[ωB97X-D3(BJ)] gas-phase reaction of ZrCl4 with Al(N(CH3)2)3 giving Zr(N(CH3)2)Cl3 and Al(N(CH3)2)2Cl by ligand exchange: interatomic distance R(Zr-N) of the newly created bond in the first product = 1.97 Å, Mayer bond order between the newly bonded Zr and N atoms in the first product = 1.11, first product's Hirshfeld charge on zirconium = 0.63 e, Al-Cl bond length in the second product (bond formed by the reaction) = 2.10 Å, MBO of the newly formed Al–Cl bond in product 2 = 1.13, net charge on Al in the second product from Hirshfeld population analysis = 0.57 e